Calculated properties

At the r2SCAN level, a Ga-on-As antisite adjacent to substitutional Mg on the Ga site (GaAs–MgGa) in cubic gallium arsenide (lowest-energy configuration for each charge state) shows an Ω_rel at q = 0 of 11.7 Å3, a minimum dE_f/dε over defect orientations for biaxial tensile strain in the (001) plane, charge state 0 of -82 meV/%, a largest (most positive or least negative) strain derivative of the formation energy among defect orientations, (001) biaxial tension, q = 0 of -50 meV/%, a strain sensitivity of the defect formation energy under [110] uniaxial tensile stress, signed minimum over orientations (q = 0) of -89 meV/% and a highest slope of formation energy vs. tensile strain among defect orientations, uniaxial stress along [110], charge 0 of 9 meV/%.

According to HSE06, a Ni interstitial defect (Niᵢ) in boron nitride in F-43m (minimum-energy geometry along the jump path) (remark: a rival form or path lies close; not checked against measurements) has a V_rel (q = +2, EF = VBM) of 14.0 Å3 and a ΔV_rel (q = +2, EF = EC) of 15.1 Å3.

According to DD-r2SCAN, substitutional Ca on the Hf site adjacent to a Cu interstitial defect (Ca_Hf–Cuᵢ) in m-hafnium oxide (lowest-energy configuration for each charge state) (remark: not checked against measurements) has a V_rel (q = -1, EF = VBM) of 14.4 Å3, a ΔV_rel (q = -1, EF = EC) of 13.2 Å3, a strain derivative of the defect formation energy, dE_f/dε, for biaxial tension in the (001) plane, q = -1, EF at the VBM of -263 meV/% and a linear coefficient of E_f(ε) for uniaxial stress in the [100] direction, ε > 0 in tension, charge state -1, εF at the VBM of -128 meV/%.

According to r2SCAN, a Pt interstitial defect (Ptᵢ) in calcium fluoride in Fm-3m (minimum-energy geometry along the jump path) (remark: a rival form or path lies close; not checked against measurements) has an Ω_rel at q = 0 of 31.2 Å3.